Calculations on cesium sodium yttrium fluoride in Fm-3m with PBE yield a ΔH_f of -3.33 eV atom⁻¹.

Calculations on Mn2O3 in C2/c with HSE06 yield a ΔH_f of -1.89 eV atom⁻¹. Experimentally, Mn2O3 (bixbyite, Ia-3) has a formation enthalpy of -959 kJ/mol, or -1.988 eV/atom (298 K).

With r2SCAN+rVV10, we obtain for F5 V2 in C2/c a ΔH_f of -3.16 eV atom⁻¹.

With r2SCAN, we obtain for Be1 Ca1 Ge1 Pt3 in P-6m2 a ΔH_f of -0.84 eV atom⁻¹.

With r2SCAN+U, we obtain for calcium chromite in P2/c a ΔH_f of -2.68 eV atom⁻¹. In the lab, CaCr2O4 (phase not stated) shows a formation enthalpy of -1830 kJ/mol (298 K).

Calculations on Ac1 Ca1 O6 V2 in Pmn2_1 with r2SCAN yield a ΔH_f of -3.16 eV atom⁻¹.

With r2SCAN, we obtain for Ca1 Ga2 Ru2 in I4/mmm a ΔH_f of -0.30 eV atom⁻¹.

Calculations on Cs3Ni2O5 in Cm with r2SCAN+U yield a ΔH_f of -1.10 eV atom⁻¹.